Simulation summary

yttrium(III) selenide (Y2Se3) [Pnma, No. 62] by HSE06@PBE → calculated band gap 1.16 eV
HfTiO4 [P-421m], -1% uniaxial strain along [100] by B3LYP → calculated band gap 4.02 eV [experiment: HfTiO4 (orthorhombic, Pbcn): optical gap 3.42 eV (film, annealed, indirect allowed transition, XPS Hf:Ti 0.38:0.62, optical absorption)]
NaBiRu2O6 [P4/mmm] by PBE → calculated band gap 0.00 eV
Al3V3N8 [Pm], +1% biaxial strain in the (100) plane by r2SCAN → calculated band gap 0.58 eV
GeSi5N8 [Pm], +3.38% shear strain between [001] and [010] by GFN1-xTB (tight binding) → calculated band gap 3.90 eV
Rb5CuSe3 (rubidium copper selenide) [P-62m, No. 189], +3% biaxial strain in the (11-20) plane, other dimensions held by PBEsol → calculated band gap 0.27 eV
Gd-Ga compound GdGa [Cmcm, No. 63], +1% biaxial strain in the (001) plane, other dimensions held by PBEsol → calculated band gap 0.00 eV
ordered W0.5Mo0.5O3 [P4cc, No. 103] by HSE06@PBE → calculated band gap 2.43 eV
TaNbO5 (tantalum niobium oxide) [Pm, No. 6] by HSE06@PBE → calculated band gap 3.63 eV
Ti-Cu-Al compound Ti3CuAl2 [P2/m, No. 10] by r2SCAN → calculated band gap 0.00 eV
ordered Sn0.5Si0.5O2 [Cmmm, No. 65], +1.6% biaxial strain in the (001) plane by GW (G₀W₀@PBE) → calculated band gap 3.89 eV
AsGaInP [P-4m2, No. 115], -1.2% biaxial strain in the (110) plane by HSE06@PBE → calculated band gap 0.91 eV